CuCaBr6 (space group R-3, rhombohedral) was studied in PBEsol+DMFT, where its largest lasting moment of a d shell in the paramagnet equals 0.017 μB, its largest instantaneous moment of a d shell equals 0.294 μB and its mass enhancement of the quasiparticles equals 1.001.
Within BEEF-vdW, MnIrO4 (space group P21) (on the lattice of MnCoO4) is found to have a computed band gap of 0.00 eV.